{"compound": "a-InGaZnO4 (low density, 5.53 g/cc)", "system": "In atom (bonded to 4 O; to 6 O without the defect; 2.31 Å from the defect) at an O vacancy holding one H (charge -1; as H on metal; the missing O was bonded to 3 In and 1 Ga; nearest metals Zn at 1.4 Å, In at 1.8 Å, In at 2.3 Å, Ga at 3.0 Å and Ga at 3.5 Å)", "method": "r²SCAN", "remark": "not checked against measurements; a learned potential made the glass; metals trap two of the electrons, and in HSE06 such forms are almost never as stable as charge +1; includes a lasting rearrangement of the glass; without the cell's charged background, about 0.2 eV higher per unit of positive charge; with the core hole its sign may differ", "initial-state contribution to the In 1s binding energy shift from the average over In atoms in the defect-free film [eV]": 0.50, "initial-state ΔBE(In 1s) vs. the same atom without the defect [eV]": 0.53}
{"compound": "amorphous In-Ga-Zn-O (In:Ga:Zn = 4:2:3)", "system": "In atom (bonded to 4 O and 1 H; to 4 O without the defect; 2.18 Å from the defect) at interstitial H (charge -1; as H on metal; nearest metals In at 1.8 Å, In at 2.2 Å, Zn at 2.4 Å, In at 2.5 Å and In at 3.1 Å)", "method": "r²SCAN", "remark": "not checked against measurements; a learned potential made the glass; usually not the lowest form at this charge; without the cell's charged background, about 0.2 eV higher per unit of positive charge; with the core hole its sign may differ", "initial-state contribution to the In 1s binding energy shift from the average over In atoms in the defect-free film [eV]": -0.14, "initial-state ΔBE(In 1s) vs. the same atom without the defect [eV]": -0.17}
{"compound": "amorphous In-Ga-Zn-O (In:Ga:Zn = 10:1:1)", "system": "In atom (bonded to 5 O and 1 H; to 5 O without the defect; 1.83 Å from the defect) at interstitial H (charge -1; as H on metal; nearest metals In at 1.8 Å, In at 1.8 Å, In at 3.2 Å, In at 3.3 Å and In at 3.5 Å)", "method": "r²SCAN", "remark": "not checked against measurements; a learned potential made the glass; usually not the lowest form at this charge; includes a lasting rearrangement of the glass; without the cell's charged background, about 0.2 eV higher per unit of positive charge; with the core hole its sign may differ", "initial-state contribution to the In 1s binding energy shift from the average over In atoms in the defect-free film [eV]": -0.30, "initial-state ΔBE(In 1s) vs. the same atom without the defect [eV]": -0.35}
{"compound": "amorphous In-Ga-Zn-O (In:Ga:Zn = 4:1:1)", "system": "In atom (bonded to 5 O; to 6 O without the defect; 2.53 Å from the defect) at an O vacancy (charge +2; the missing O was bonded to 2 In, 1 Ga and 1 Zn; nearest metals Ga at 2.3 Å, In at 2.3 Å, In at 2.5 Å, Zn at 2.7 Å and In at 3.6 Å)", "method": "r²SCAN", "remark": "not checked against measurements; a learned potential made the glass; includes a lasting rearrangement of the glass; without the cell's charged background, about 0.2 eV higher per unit of positive charge; with the core hole its sign may differ", "initial-state contribution to the In 1s binding energy shift from the average over In atoms in the defect-free film [eV]": 0.05, "initial-state ΔBE(In 1s) vs. the same atom without the defect [eV]": 0.20}
{"compound": "amorphous In-Zn oxide (In:Zn = 1:1)", "system": "In atom (neighbours O at 2.15, 2.16, 2.19, 2.20, 2.24 and 2.54 Å; nearest metal Zn at 3.18 Å; 3.71 Å from the defect) at interstitial H (charge +1; as a hydroxyl; nearest metals In at 2.5 Å, In at 2.7 Å, In at 2.7 Å, Zn at 2.8 Å and Zn at 2.9 Å)", "method": "r²SCAN", "remark": "not checked against measurements; a learned potential made the glass; includes a lasting rearrangement of the glass; without the cell's charged background, about 0.2 eV higher per unit of positive charge; with the core hole its sign may differ", "initial-state contribution to the In 1s binding energy shift from the average over In atoms in the defect-free film [eV]": -0.03, "initial-state ΔBE(In 1s) vs. the same atom without the defect [eV]": 0.30}
{"compound": "amorphous In-Ga-Zn-O (In:Ga:Zn = 5:1:3)", "system": "In atom (bonded to 5 O; 3.44 Å from the defect) at an O vacancy holding one H (charge +1; as H on metal; the missing O was bonded to 3 In and 1 Zn; nearest metals In at 2.0 Å, In at 2.2 Å, Zn at 2.2 Å, In at 2.7 Å and In at 3.5 Å)", "method": "r²SCAN", "remark": "not checked against measurements; a learned potential made the glass; without the cell's charged background, about 0.2 eV higher per unit of positive charge; with the core hole its sign may differ", "initial-state contribution to the In 1s binding energy shift from the average over In atoms in the defect-free film [eV]": -0.37, "initial-state ΔBE(In 1s) vs. the same atom without the defect [eV]": -0.04}
{"compound": "amorphous In-Ga-Zn-O (In:Ga:Zn = 2:1:1)", "system": "In atom (bonded to 5 O; 3.51 Å from the defect) at an O vacancy holding one H (charge -1; as H on metal; the missing O was bonded to 4 In; nearest metals In at 1.9 Å, In at 2.4 Å, In at 2.7 Å, In at 2.9 Å and In at 3.5 Å)", "method": "r²SCAN", "remark": "not checked against measurements; a learned potential made the glass; it may ionize in a larger cell; metals trap two of the electrons, and in HSE06 such forms are almost never as stable as charge +1; without the cell's charged background, about 0.2 eV higher per unit of positive charge; with the core hole its sign may differ", "initial-state contribution to the In 1s binding energy shift from the average over In atoms in the defect-free film [eV]": 0.12, "initial-state ΔBE(In 1s) vs. the same atom without the defect [eV]": 0.11}
{"compound": "amorphous In-Ga-Zn oxide (In:Ga:Zn = 3:1:2)", "system": "In atom (bonded to 5 O; 3.92 Å from the defect) at an O vacancy holding one H (charge +1; as H on metal; the missing O was bonded to 3 In; nearest metals In at 2.0 Å, In at 2.0 Å, In at 2.2 Å, Ga at 3.5 Å and Zn at 3.7 Å)", "method": "r²SCAN", "remark": "not checked against measurements; a learned potential made the glass; without the cell's charged background, about 0.2 eV higher per unit of positive charge; with the core hole its sign may differ", "initial-state contribution to the In 1s binding energy shift from the average over In atoms in the defect-free film [eV]": 0.39, "initial-state ΔBE(In 1s) vs. the same atom without the defect [eV]": 0.19}
{"compound": "amorphous In-Ga-Zn-O (In:Ga:Zn = 5:1:6)", "system": "In atom (bonded to 6 O; to 5 O without the defect; 2.59 Å from the defect) at an O vacancy (charge +2; the missing O was bonded to 2 In and 2 Zn; nearest metals Zn at 2.3 Å, In at 2.4 Å, Zn at 2.5 Å, In at 2.6 Å and Zn at 3.0 Å)", "method": "r²SCAN", "remark": "not checked against measurements; a learned potential made the glass; without the cell's charged background, about 0.2 eV higher per unit of positive charge; with the core hole its sign may differ", "initial-state contribution to the In 1s binding energy shift from the average over In atoms in the defect-free film [eV]": 0.58, "initial-state ΔBE(In 1s) vs. the same atom without the defect [eV]": 0.39}
{"compound": "amorphous indium zinc oxide with an atomic In:Zn ratio of 2:1", "system": "In atom (bonded to 6 O; 3.48 Å from the defect) at an O vacancy holding one H (charge +1; as H on metal; the missing O was bonded to 4 In; nearest metals In at 2.1 Å, In at 2.2 Å, In at 2.6 Å, In at 3.0 Å and In at 3.5 Å)", "method": "r²SCAN", "remark": "not checked against measurements; a learned potential made the glass; without the cell's charged background, about 0.2 eV higher per unit of positive charge; with the core hole its sign may differ", "initial-state contribution to the In 1s binding energy shift from the average over In atoms in the defect-free film [eV]": 0.06, "initial-state ΔBE(In 1s) vs. the same atom without the defect [eV]": 0.05}
{"compound": "amorphous In-Ga oxide (In:Ga = 1:1)", "system": "In atom (bonded to 5 O; 3.91 Å from the defect) at an O vacancy (charge 0; the missing O was bonded to 4 In; nearest metals In at 1.7 Å, In at 2.1 Å, In at 2.5 Å, In at 2.6 Å and Ga at 3.8 Å)", "method": "r²SCAN", "remark": "not checked against measurements; a learned potential made the glass; includes a lasting rearrangement of the glass; with the core hole its sign may differ", "initial-state contribution to the In 1s binding energy shift from the average over In atoms in the defect-free film [eV]": -0.04, "initial-state ΔBE(In 1s) vs. the same atom without the defect [eV]": 0.10}
{"compound": "amorphous In2O3", "system": "In atom (bonded to 6 O; 2.55 Å from the defect) at interstitial H (charge -1; as a hydroxyl; nearest metals In at 2.3 Å, In at 2.6 Å, In at 2.7 Å, In at 2.8 Å and In at 3.0 Å)", "method": "r²SCAN", "remark": "not checked against measurements; a learned potential made the glass; it may ionize in a larger cell; metals trap two of the electrons, and in HSE06 such forms are almost never as stable as charge +1; includes a lasting rearrangement of the glass; without the cell's charged background, about 0.2 eV higher per unit of positive charge; with the core hole its sign may differ", "initial-state contribution to the In 1s binding energy shift from the average over In atoms in the defect-free film [eV]": -0.20, "initial-state ΔBE(In 1s) vs. the same atom without the defect [eV]": 0.21}
{"compound": "amorphous In-Ga-Zn-O (In:Ga:Zn = 2:2:1)", "system": "In atom (with a share of the trapped electrons; neighbours O at 2.17, 2.18, 2.20 and 2.25 Å; nearest metal Ga at 2.64 Å; 2.79 Å from the defect) at interstitial H (charge -1; as a hydroxyl; nearest metals Ga at 2.7 Å, In at 2.7 Å, In at 2.8 Å, In at 2.9 Å and In at 3.1 Å)", "method": "r²SCAN", "remark": "not checked against measurements; a learned potential made the glass; metals trap two of the electrons, and in HSE06 such forms are almost never as stable as charge +1; without the cell's charged background, about 0.2 eV higher per unit of positive charge; with the core hole its sign may differ", "initial-state contribution to the In 1s binding energy shift from the average over In atoms in the defect-free film [eV]": -0.09, "initial-state ΔBE(In 1s) vs. the same atom without the defect [eV]": 0.57}
{"compound": "amorphous In-Ga-Zn-O (In:Ga:Zn = 1:1:2)", "system": "In atom (bonded to 6 O; 3.59 Å from the defect) at interstitial H (charge -1; as H on metal; nearest metals Zn at 1.8 Å, In at 1.9 Å, Zn at 2.9 Å, Ga at 3.0 Å and Zn at 3.2 Å)", "method": "r²SCAN", "remark": "not checked against measurements; a learned potential made the glass; usually not the lowest form at this charge; without the cell's charged background, about 0.2 eV higher per unit of positive charge; with the core hole its sign may differ", "initial-state contribution to the In 1s binding energy shift from the average over In atoms in the defect-free film [eV]": -0.19, "initial-state ΔBE(In 1s) vs. the same atom without the defect [eV]": -0.14}
{"compound": "amorphous In-Ga-Zn-O (In:Ga:Zn = 2:3:1)", "system": "In atom (bonded to 6 O; 3.47 Å from the defect) at an O vacancy holding one H (charge +1; as H on metal; the missing O was bonded to 2 In, 1 Ga and 1 Zn; nearest metals Ga at 1.8 Å, In at 2.1 Å, Zn at 2.5 Å, In at 2.5 Å and In at 3.6 Å)", "method": "r²SCAN", "remark": "not checked against measurements; a learned potential made the glass; without the cell's charged background, about 0.2 eV higher per unit of positive charge; with the core hole its sign may differ", "initial-state contribution to the In 1s binding energy shift from the average over In atoms in the defect-free film [eV]": -0.34, "initial-state ΔBE(In 1s) vs. the same atom without the defect [eV]": 0.05}
{"compound": "amorphous indium gallium oxide with an atomic In:Ga ratio of 3:1", "system": "In atom (bonded to 6 O; 2.65 Å from the defect) at interstitial H (charge -1; as a hydroxyl; nearest metals In at 2.6 Å, Ga at 2.8 Å, Ga at 2.8 Å, In at 2.9 Å and Ga at 3.0 Å)", "method": "r²SCAN", "remark": "not checked against measurements; a learned potential made the glass; it may ionize in a larger cell; metals trap two of the electrons, and in HSE06 such forms are almost never as stable as charge +1; without the cell's charged background, about 0.2 eV higher per unit of positive charge; with the core hole its sign may differ", "initial-state contribution to the In 1s binding energy shift from the average over In atoms in the defect-free film [eV]": -0.38, "initial-state ΔBE(In 1s) vs. the same atom without the defect [eV]": -0.37}